First-principles data

When CuNa4O6Po (C2/c) is calculated with r2SCAN+U, the site moments (Cu) is 0.66 μB.
When Cs3NaNp2S6 (C2/m) is calculated with r2SCAN+rVV10, the field gradient Vzz (Na) is 0.44 ×10²¹ V/m², the field gradient's asymmetry (Na) is 0.46, the quadrupole coupling size (Na) is 1.09 MHz and the highest NQR line (Na) is 0.567 MHz.
We ran r2SCAN on Ga3SiSr2Zn4 (P-4m2) and found that its electrons per atom (filled shells, Zn 3d) is 9.9, its band centre from the Fermi level (filled shells, Zn 3d) is -7.47 eV, its electrons per atom (filled shells, Ga 4s) is 1.6, its band centre from the Fermi level (filled shells, Ga 4s) is -6.21 eV, its electrons per atom (filled shells, Ga 4p) is 3.1 and its band centre from the Fermi level (filled shells, Ga 4p) is -2.38 eV.
We ran r2SCAN on FeIn2Pt9 (P4/mmm) and found that its formation energy is -0.39 eV per atom.
We ran r2SCAN+rVV10 on C15H18N2O3 (P-1) and found that its electron effective mass is 10.00 electron masses.
When SSn3Te2 (Immm) is calculated with r2SCAN+rVV10, the formation energy is -0.29 eV per atom.
We ran r2SCAN+rVV10 on C18H26Cl2N2 (P-1) and found that its electron mass (at 17° from b) is 4.2 m_e and its electron mass (at 19° from the normal to the bc plane) is 10 m_e.
We ran r2SCAN on LaSc2 (P-3m1) and found that its site moments (La) is -0.08 μB.
When CaC12 (P6/mmm) is calculated with r2SCAN+rVV10, the volume is 9.5 Å³ per atom.
When Hf4N8Sc3Ta (R-3m) is calculated with HSE06, the theoretical band gap is 0.00 eV.
When Mg6PdPt5 (Cmmm) is calculated with r2SCAN, the absorption of a small sphere in water (400 to 700 nm) is 19 μm²/μm³ and the absorption of a small sphere in water (700 to 1350 nm) is 4.5 μm²/μm³.
We ran r2SCAN on MnNiCuZn (F-43m) and found that its interband ε2 (0.5 eV) is 39, its interband ε2 (0.75 eV) is 22, its interband ε2 (1 eV) is 8.1, its interband ε2 (1.25 eV) is 12, its interband ε2 (1.5 eV) is 9.9 and its interband ε2 (2 eV) is 10.